- monoclinic Ga2O3, N(O)-S(O), charge 0, spin 1/2, on the O site with 3 Ga at a mean 1.91 Å and the O site with 3 Ga at a mean 1.87 Å, about C1 symmetry, nucleus: Ga with 3 O at 1.84 to 1.87 Å and 1 N at 1.89 Å, 1.89 Å from the atom with the most spin: HSE06 (remark: this charge is never the stable one; the isotropic part lacks core polarization) ⁶⁹Ga principal hyperfine coupling constant (smallest in magnitude) -113 MHz, ⁶⁹Ga principal hyperfine coupling constant (second largest in magnitude) -121 MHz, ⁶⁹Ga A-tensor eigenvalue of largest magnitude -124 MHz
- ethylenediamine-assisted hydrolysis of the Si–C bond in the low-k organosilicate cluster model Si(OH)F2–CH3 in aqueous solution, extra explicit waters: 3, etchant: 1 M, mechanism: associative: ωB97M-V/C-PCM//B3LYP-D4 (remark: this method missed its lab check) ΔG‡ at 25 °C (maximum rise in G from the reactants or any prior minimum) 150.2 kJ mol⁻¹, log10 of the Eyring rate constant per bond (s⁻¹) at 25 °C and 1 M etchant -13.5
- gas-phase dissociative ionization e⁻ + NbCl5(SMe2) → NbCl5 + Me2S⁺ + 2 e⁻: r2SCAN-D4//ωB97X-D3(BJ) (remark: not checked against measurements) 0 K thermochemical limit for the reaction 9.21 eV
- diamond cubic Si (space group Fd-3m), Au on Si's site next to interstitial C, net spin 2 μB at charge +1 and 1 μB at charge 0: HSE06 (remark: the same atoms are lower as another defect; the spin is unsure; such barriers missed their lab check, and real ones can be far lower) electron capture barrier from Marcus theory (initial charge state +1) 1.84 eV, Marcus hole-capture barrier, q = 0 0.00 eV
- clean TiN(100) surface, O atom (bonded to C and Si, and to Ti of the surface; O-C 1.42 Å, O-Si 1.78 Å, O-surface Ti 2.10 Å; one of 2 alike) of intact adsorbed Si(OEt)4, coverage = 0.86/nm2: PBEsol ΔSCF on r2SCAN+rVV10 geometries (remark: its lab check passed, but had no case like this; the hole is probably overscreened in this small cell) O 1s binding energy (referenced to the Fermi level, calibrated to one measured line) 532.84 eV
- bixbyite (Ia-3) In2O3 with a hydroxylated (111) face carrying bridging OH at an areal density of 3.4 nm⁻², F atom (in F5W; bonded to W, and to In of the surface; one of 2 alike) of the adsorbed product of the step O-H* + WF6 → O-WF5* + HF, coverage = 0.56/nm2: PBEsol ΔSCF on r2SCAN+rVV10 geometries (remark: its lab check passed, but had no case like this; the product may have lower forms) BE(F 1s) relative to E_vac of the surface prior to adsorption (single-line experimental calibration) 690.29 eV
- dried a-SiO2 slab with a free OH coverage of 1.4 nm⁻² and strained Si exposed at the surface, surface Si atom (bonded to 4 O, and to Cl of the adsorbate; 1.1 Å below the adsorbate-free surface's top heavy atom) beside intact adsorbed HfCp2Cl2, coverage = 0.69/nm2: r2SCAN on r2SCAN+rVV10 geometries (remark: one small patch, and a learned potential made the glass; the surface is metastable, as it has a lower form) ground-state Bader charge of Si 3.18 e, Bader charge on core-ionised Si, counting the hole's positive charge 3.16 e
- β-Si3N4(0001) with 6.0 Si-H and 6.0 NH per nm², O atom (in OH; bonded to H, and to Si of the surface; donating an H bond to N) of reacted O3 (split into OH (with H from the slab, on Si), O (on Si) and O (on N)), coverage 0.67 per nm²: r2SCAN ΔSCF on r2SCAN+rVV10 geometries (remark: not checked against measurements; other products may be lower) O 1s binding energy shift relative to O bonded to O in gas-phase O3 -5.22 eV, initial-state part of the O 1s XPS chemical shift relative to oxygen bonded to one neighboring oxygen in O3 vapor -3.76 eV, O 1s binding-energy shift due to final-state effects (relative to O bonded to O in O3 gas) -1.46 eV
- Bi diffusion along the coincidence interface of Cu(111) with bcc Ta(110), 14:10 surface unit cells, twist angle 10.2°, in-plane strain in Ta of 3.1% and -2.7%: r2SCAN (remark: this method missed its lab check; an idealized interface) [-101] diffusion activation energy, migration plus any defect formation 1.49 eV, [1-21] diffusion activation energy, migration plus any defect formation 1.49 eV, activation energy difference relative to bulk diffusion, along the easiest direction 0.03 eV, segregation-corrected activation energy difference, Q_gb + E_seg − Q_bulk (easiest direction) -0.62 eV
- reaction SiHF2(SiH3) + HOCl → HCl + SiF2(OH)(SiH3) in aqueous solution, pure water as a continuum only, non-dissociated solutes at 1 mol/L: ωB97M-V/SMD//B3LYP-D4 (remark: checked against only a few measurements) Gibbs free energy of reaction at 25 °C -370.1 kJ mol⁻¹, electronic reaction energy ΔE -375.6 kJ mol⁻¹
- Fe on Ga's site with added H near the interface of amorphous SiO2 on amorphous InGaZnO4 (model 2), in the amorphous InGaZnO4, 4.1 Å away from interface 1: HSE06 (remark: one site in one model; includes a wider rearrangement of the stack; an unsure charge correction; not checked against measurements) binding energy of H relative to interstitial H at 5.0 Å into the amorphous InGaZnO4, positive for bound, E_F at the a-InGaZnO4 VBM -0.37 eV
- substitutional In on the As site near the In-terminated InAs(001) surface covered with HfO2, site 8.2 Å inside InAs from interface 1, where the upper (001) face of InAs, terminated by cations, meets HfO2, with 4 In nearest neighbours: HSE06 (remark: one site in one model) M_tot (spin) for charge state +3 1 Bohr magnetons, nearest-neighbour distance of the In atom (In–In), q = +3 2.927 Å, IAO charge of the In atom, charge state +3 0.21 e, max. Hirshfeld spin per atom (In, q = +3) 0.24 Bohr magnetons
- Sr-doped monoclinic HfO2 (P21/c) with Sr on 6.25% of cation sites and charge-compensating vacancies on 3.12% of O sites, in-plane lattice fixed to the polar phase's (001) plane at 0% biaxial strain, most stable orientation of this phase, one Hf30Sr2O62 special quasirandom structure: r2SCAN (remark: not checked against measurements) relative energy with respect to the ferroelectric Pca2_1 film -9.1 meV per formula unit
- rutile (O2Ti), Ga(Ti)-Ga(Ti), charge -1, spin 1/2, about C2 symmetry, nucleus: Ga with 6 O at 1.93 to 2.04 Å, part of the defect, 2.04 Å from the atom with the most spin, mean of 2 alike: PBEsol on HSE06 geometries (remark: this charge is never the stable one; the isotropic part lacks core polarization) ⁶⁹Ga isotropic hyperfine coupling -55.9 MHz, Ga-69 dipolar hyperfine constant A_dip (A∥ = A_iso + 2A_dip) -0.52 MHz
- a free-standing (100) film of 6 cation layers cut from polar orthorhombic (Pca21) HfO2, polar axis c, 1×2 cell, bare, doped with 1 Al for Hf and 1 F for O per 51 Å² cell, dopants in the second cation layer: r2SCAN+rVV10 (remark: not checked against measurements; includes a lasting rearrangement of the host) closest Al···F contact distance 1.85 Å, mean bond-vector change far from the dopant atoms 0.02 Å
- reaction Ru(CH3)Cp(CO)2* → Ru(CH3)Cp(CO)* + CO* on Ru(0001) precovered with 7.5 CO per nm², cell cross-section 1.59 nm^2: harmonic transition-state theory on RPBE//rev-vdW-DF2 (remark: may be too fast, as any rise to the separated fragments isn't counted) log10 of the probability of reaction per impinging gas molecule at 300 °C, provided the layer does not block it -21.9
- intermediate of the gas-phase ligand exchange Pt(CH3)2(cod) + SiH2Cl2 → PtH(CH3)(cod) + SiHCl2CH3, singlet, whose only reacting bonds are the old Pt-C and the new Pt-H; cod: 1,5-cyclooctadiene: r2SCAN-D4//ωB97X-D3(BJ) (remark: not checked against measurements) H_rel (298 K, separated reactants as zero) -18.3 kJ mol⁻¹
- AlH3Br* → AlH2Br* + H* on the Al-terminated D0₂₃ ZrAl3(110) surface: r2SCAN+rVV10//rev-vdW-DF2 (remark: this method puts whole depositions too far uphill) energy of reaction with all species adsorbed separately -0.30 eV
- Al(CH3)2 adsorbed on Al/Co-terminated CoAl(110) precovered with 3.3 CH2CHCH2 per nm², 0.91 nm² cell: optB88-vdW//rev-vdW-DF2 (remark: the same calculation in rev-vdW-DF2 missed its lab check on clean surfaces; an adsorbed state may be short-lived) ΔE_ads relative to the clean surface (positive = weaker adsorption) 0.00 eV
- HfC (space group Fm-3m), Os migration by the vacancy mechanism, on Hf's site, paired with a vacancy of Hf: PBEsol on r2SCAN geometries (remark: the same calculation in r2SCAN missed its lab check; a lower path may be missing) diffusion activation energy at constant vacancy concentration 4.17 eV
- the reaction AlH3(N(CH3)3)* → AlH3* + N(CH3)3* on Al-terminated RuAl(100) precovered with 2.5 Me-amd per nm², 1.61 nm² cell, Me-amd: N,N'-dimethylacetamidinate: RPBE//rev-vdW-DF2 (remark: only an estimate, as no saddle converged; the top lies below the separated reactants or products) energy barrier for the surface reaction from the adsorbed initial state -0.02 eV
- polar orthorhombic (Pca21) Hf0.75Zr0.25O2 with Sc on 6.25% of the cation sites and compensating vacancies on 1.56% of the O sites, stress-free, one Hf23Zr7Sc2O63 SQS, homogeneous ferroelectric reversal, oxygen shifting across the cation planes via the Pbcm phase: HSE06 on r2SCAN+rVV10 geometries computed band gap E_g (at the transition state) 4.87 eV
- single adsorbed titanium atom on (100)-oriented copper strained 3% in biaxial tension: r2SCAN+rVV10 d(ad–Cu), shortest, most stable site 2.51 Å, height h at the preferred adsorption site, above the top atom of the clean surface 1.65 Å, Bader charge in the ground-state adsorption site 0.97 e, magnitude of the adatom's Hirshfeld magnetic moment (spin only) at the lowest-energy site 1.80 Bohr magnetons
- clean Ni(111), ordered monolayer of the carboxylic acid C9H18O2 (R-COOH → RCOO* + ½ H2, R = octyl), surface density 3.85 molecules per nm², 1 in each cell: optB88-vdW on rev-vdW-DF2 geometries (remark: not checked against measurements; uncertain by about 0.2 μB) adsorption-induced change in the spin magnetic moment of the ferromagnetic slab 0.1 μB per molecule
- amorphous indium gallium zinc oxide with an atomic ratio of In:Ga:Zn = 1:1:2, O atom (bonded to 2 Ga and 1 Zn; 2.85 Å from the defect) (the lower in coupling of 2 such) at interstitial H (charge -1; as a hydroxyl; nearest metals Zn at 2.5 Å, Ga at 2.5 Å, Zn at 2.6 Å, Ga at 2.7 Å and Zn at 2.8 Å): r2SCAN (remark: such values missed their lab check; a learned potential made the glass; metals trap two of the electrons, and in HSE06 such forms are almost never as stable as charge +1; includes a lasting rearrangement of the glass) ¹⁷O quadrupole coupling constant (C_Q) 5.39 MHz, quadrupolar asymmetry parameter η_Q 0.58
- a-HfO2 functionalized with OH at 6.7 groups/nm², O atom (in C4H13HfN2O; bonded to H and Hf; accepting 2 H bonds from O) of the adsorbed product of the step O-Hf(NMe2)3* + H2O → O-Hf(NMe2)2(OH)* + HNMe2 (earlier: Hf(NMe2)4 binds at O-H and loses NMe2 as HNMe2), coverage = 0.84/nm2: r2SCAN+rVV10 (remark: one small patch, and a learned potential made the glass; the product may have lower forms) bond length d(O-H) 0.96 Å, bond length d(O-Hf) 2.10 Å, shortest H···acceptor distance among hydrogen bonds accepted from O 1.79 Å, height along the surface normal, measured from the adsorbate-free slab's topmost heavy atom 0.0 Å
- the reaction CHOH* → HCO* + H* on Si/Ti-terminated Ti5Si3(0001): RPBE//rev-vdW-DF2 (remark: not checked against measurements; the program warned about an electronic state) energy of reaction with all species adsorbed separately -2.03 eV
- gallium zinc oxide (amorphous, 5 Ga per 1 Zn), Ga atom (bonded to 4 O; 3.62 Å from the defect) at an O vacancy holding one H (charge +1; as H on metal; the missing O was bonded to 2 Ga and 1 Zn; nearest metals Ga at 1.6 Å, Zn at 2.3 Å, Ga at 2.8 Å, Ga at 2.8 Å and Ga at 3.2 Å): LAK on r2SCAN geometries (remark: such values missed their lab check; a learned potential made the glass) ⁷¹Ga quadrupolar coupling constant C_Q 26.6 MHz
- gaseous SnH3(SiMe3), name: trihydrido(trimethylsilyl)tin: binary-encounter-Bethe (BEB) theory on G0W0 levels//ωB97X-D3(BJ) (remark: not checked against measurements) total electron ionization cross section at 10 eV 0.127 Å², total electron ionization cross section at 12 eV 0.946 Å², total electron ionization cross section at 15 eV 3.28 Å², total electron ionization cross section at 20 eV 8.12 Å², total electron ionization cross section at 30 eV 14.3 Å², total electron ionization cross section at 50 eV 18.4 Å²
- fluorinated (-111)-oriented slab of monoclinic ZrO2 with 18.0 × 10¹⁴ fluorine atoms per cm², reaction Zr* + 4 F* + CH3COOH(g) → Zr vacancy + ZrF3(CH3COO)(g) + HF(g) at a top Zr atom (originally bonded to 6 F; already out on the surface, 6.4 Å from its lattice site), after surface restructuring, in a cell of 1.33 nm²: ωB97M-V//r2SCAN+rVV10 (remark: r2SCAN+rVV10 missed its lab check on which materials etch; the surface has many rebuilt forms, and lower ones may exist; the surface is metastable, as it has a lower form) ΔE_rxn per atom removed (overall reaction) 2.63 eV
- V_O near the orthorhombic HfO2(100)/amorphous SiO2 interface, 5.0 Å into the amorphous SiO2 from interface 1, total charge 0, reaction: Si-Si + a free H atom → Si• + H-Si, or a bridge of H: r2SCAN+rVV10 (remark: one path at one site in one model; an end point may not be fully relaxed; may include a change elsewhere in the stack; not checked against measurements) reverse barrier 1.45 eV
- triclinic Ge4S3Se (space group P-1, No. 2), point defect Li(i), ordered phase of the alloy: r2SCAN+rVV10 net atomic charge of Li from Bader analysis, defect charge state +1 0.87 e